crystal, system, method, remark, result
H_i near the interfaces of Hf0.5Zr0.5O2 with a SiO2 interlayer on Si(001), "Δz = 1.0 Å into Si from interface 1 (top (001) face, Si against SiO2), 2 Si bonded in the +1 state, 1 Si in the -1 state", HISS, one site in one model; not converged with the cell's size; its depth differs with its charge; the same calculation in HSE06 missed its lab check, transition level above valence band of Si (+1/-1) 0.97 eV
oxygen vacancy (V_O) in the vicinity of the Al2O3/Si(001) interface, "3.8 Å from the lower Si(001) interface (interface 2) into the amorphous Al2O3, bonded to 3 Al atoms", HISS, one site in one model; a metastable level in HSE06; includes a wider rearrangement of the stack; not converged with the cell's size; the same calculation in HSE06 missed its lab check, transition level above valence band of Si (+1/0) 0.19 eV
interstitial H near the interface of HfO2/SiO2 on Si(110), "2.3 Å into the amorphous HfO2 from interface 3, the second interface of SiO2 with HfO2, bonded to 1 O at charge +1, bonded to 3 Hf at charge -1", HISS, one site in one model; one charge is only metastable; the same calculation in HSE06 missed its lab check, transition level above valence band of Si (0/-1) -0.29 eV
a Si vacancy near the interface of Si3N4 on Si(001), 3.8 Å into the Si from interface 1, HISS, one site in one model; a metastable level in HSE06; includes a wider rearrangement of the stack; the same calculation in HSE06 missed its lab check, transition level above valence band of Si (+2/+1) 0.28 eV
Si dangling bond back-bonded to three Si atoms near the Si2N2O/Si(001) interface, at a depth of 1.0 Å in the Si from interface 2, r2SCAN meta-GGA, one site in one model; one charge is only metastable; the same calculation in HSE06 failed its lab check, transition level above valence band of Si (+1/0) -0.28 eV
SiO2/Si(001) interface (model 3), "Si dangling bond (backed by three Si, a centre of the Pb family) near the interface, at a depth of 0.9 Å in the Si from interface 1", HSE06 hybrid DFT, one site in one model; one charge is only metastable; this method failed its lab check, transition level above valence band of Si (+1/0) -0.01 eV; transition level below conduction band of Si (+1/0) 1.14 eV; transition level above valence band of amorphous SiO2 (+1/0) 3.41 eV; transition level below conduction band of amorphous SiO2 (+1/0) 4.06 eV
an O vacancy near the interface of HfO2 on Si(001), "6.6 Å into the amorphous HfO2 from interface 2, the lower (001) face of Si against HfO2, at a site bonded to 3 Hf", HSE06 hybrid DFT, one site in one model; a metastable level; this method missed its lab check, transition level above valence band of Si (+1/0) 1.11 eV; transition level below conduction band of Si (+1/0) 0.01 eV; transition level above valence band of amorphous HfO2 (+1/0) 3.76 eV; transition level below conduction band of amorphous HfO2 (+1/0) 1.80 eV
nitrogen vacancy (V_N) in the vicinity of the Si4O5N2/Si(001) interface, "a-Si4O5N2 side, 0.1 Å from interface 2, site with 3 Si nearest neighbors", HSE06 hybrid DFT, one site in one model; a metastable level; the defect moves or rebonds away from this site; includes a wider rearrangement of the stack; this method missed its lab check, transition level above valence band of Si (0/-1) 0.72 eV; transition level below conduction band of Si (0/-1) 0.40 eV; transition level above valence band of amorphous Si4O5N2 (0/-1) 2.94 eV; transition level below conduction band of amorphous Si4O5N2 (0/-1) 3.06 eV
Si_3≡Si• defect near the interface of the Al2O3/SiO2/Si(001) stack, "at a depth of 0.5 Å in Si, measured from interface 1 between its upper (001) face and SiO2", HISS, one site in one model; the same calculation in HSE06 failed its lab check, transition level above valence band of Si (0/-1) 1.14 eV